{"formula": "a-InGaZnO4 at a low density of 5.24 g/cm³", "case": "Zn atom (bonded to 4 O; 2.14 Å from the defect) at an O vacancy holding one H (charge +1; as H on metal; the missing O was bonded to 1 Ga and 2 Zn; nearest metals Ga at 1.6 Å, Zn at 2.0 Å, Zn at 2.1 Å, Zn at 3.4 Å and Ga at 3.6 Å)", "xc": "r2SCAN", "remark": "such values missed their lab check; a learned potential made the glass", "quadrupole coupling C_Q of ⁶⁷Zn [MHz]": 29.4, "field-gradient asymmetry η": 0.69}